GaTeBr in P3m1, start: r²SCAN | G0W0 from r2SCAN | least direct gap by G0W0 from r2SCAN 3.10 eV | excess of the least direct gap over the band gap by G0W0 from r2SCAN 0.00 eV